Formula  Symmetry  Case  Theory  Mean transverse strain ε_trans [%]
IrO2  P42/mnm  uniaxial strain ∥ [110]: -1%  r²SCAN  0.170
Zn2STe  P3m1  +1% uniaxial strain along [11-20]  HSE  -0.275
B4PAsSb2  R3m  uniaxial strain ∥ [11-20]: -0.5%  HSE  0.069
KGeO6I  P312  uniaxial strain ∥ [1-100]: +2.4%  r²SCAN  -0.759